Computed values

| formula | space group | system | functional | remark | defect–defect interaction energy (negative if attractive) [eV] |
|---|---|---|---|---|---|
| monoclinic Na₁₀OPd₅S₉ | No. 8 | closely spaced dopants | CHGNet 0.3.0 (machine-learned potential) | - | -0.052 |
| monoclinic C₅PtTi₇ | No. 8 | closely spaced dopants | HSE03 | doubtful: it includes the strain energy of another functional's geometry | 0.812 |
| rhombohedral B₂₃CMg₁₂ | No. 155 | well-separated dopants | hybrid DFT (HSE06) | doubtful: it includes the strain energy of another functional's geometry | -0.016 |
| triclinic In₅Se₆Sn | No. 2 | closely spaced dopants | r²SCAN+SOC | doubtful: it includes the strain energy of another functional's geometry | -0.170 |
| monoclinic Pd₇SeTe₈ | No. 8 | well-separated dopants | DFT (PBEsol) | doubtful: the cell, or its vacuum, may be too small for this result | 0.119 |
| monoclinic C₁₆Ge₂K₆N₁₈Pt₃ | No. 12 | intermediate pair configuration | r²SCAN+SOC | doubtful: it includes the strain energy of another functional's geometry | -2.919 |
| monoclinic C₃GaGe₈Sn₆ | No. 8 | closely spaced dopants | PET-OMAD-S (machine-learned potential) | - | 0.170 |
| Mn2NiPd9Ga2 | Cm | far pair | DFT (PBEsol) | doubtful | 0.047 |